Calculated properties

r2SCAN+rVV10 run on Ba2Ni3 (P-3m1, No. 164) finished: imaginary part of the interband dielectric function at 0.5 eV = 56, imaginary part of the interband dielectric function at 0.75 eV = 41, imaginary part of the interband dielectric function at 1 eV = 27, imaginary part of the interband dielectric function at 1.25 eV = 16, imaginary part of the interband dielectric function at 1.5 eV = 12, imaginary part of the interband dielectric function at 2 eV = 9.6
r2SCAN run on SrC2-II finished: single-crystal elastic constant C46 = 19.5 GPa